Computed values

r2SCAN gives Sr6CdZr(BO3)6 (R-3) (at 300 K) a cubic forces at classical thermal displacements percent of harmonic of 14, a four phonon percent of heat carrying phonons scattering of 11 and a tunnelling percent of conductivity of 32.

r2SCAN gives BaMg$_2$P$_2$O$_8$ (R-3) (at T = 300 K) a lattice thermal conductivity of 4.7 W/(m K), an isotopically pure lattice thermal conductivity of 4.7 W/(m K), a lattice thermal conductivity in 100 nm grains of 3.8 W/(m K), a lattice thermal diffusivity of 2.0 mm²/s, an isochoric heat capacity of 2.28 MJ/(m³ K) and a heat capacity weighted anharmonic linewidth percent of frequency of 1.9.